α-cristobalite SiO2(101) with 4.9 single silanols per nm², reaction O-Hf(NEtMe)2(OH)* + H2O → O-Hf(NEtMe)(OH)2* + HNEtMe (co-reactant's ligand exchange; following O-H* + Hf(NEtMe)4 → O-Hf(NEtMe)3* + HNEtMe and then O-Hf(NEtMe)3* + H2O → O-Hf(NEtMe)2(OH)* + HNEtMe; the grafted Hf is bonded to one O and one OH of the surface), 1.63 nm² cell / RPBE//r2SCAN+rVV10 (remark: r2SCAN+rVV10 missed its lab check on barriers; a lower path may exist) / activation barrier from the adsorbed state 0.74 eV / relative energy of the transition state (zero = separated reactants) 0.30 eV / backward barrier from the adsorbed products 0.63 eV / ΔE‡_overall, largest rise from any state to a subsequent one, desorption step included 0.74 eV
Si(110) surface with all other surface sites capped by H, reaction GeH3* → GeH* + H2(g) (elimination from an adsorbed fragment; the group's H leaves with one of its own H atoms) at two bonded surface atoms (Si-GeH3 and Si-H), 1.25 nm² surface cell / RPBE//r2SCAN+rVV10 (remark: not checked against measurements; a higher saddle may lie on the way; the saddle covers only part of the step; the surface rearranged as it relaxed) / activation energy Ea 1.60 eV / backward barrier from the adsorbed products 0.54 eV